First-principles data

r2SCAN run on LiAgIn2Te4 (I-42m) finished: formation enthalpy = -0.57 eV/atom
r2SCAN run on CaHfO3 (R-3) finished: formation enthalpy = -3.62 eV/atom [experimental value: CaHfO3 (Pnma): formation enthalpy = -433 kcal/mol (298 K)]